DFT results

Q: What does r2SCAN give for Ta3RuN [Cmcm]?
A: The N(EF) with SOC is 0.58 per eV per atom and the cohesive energy with SOC is 7.41 eV/atom.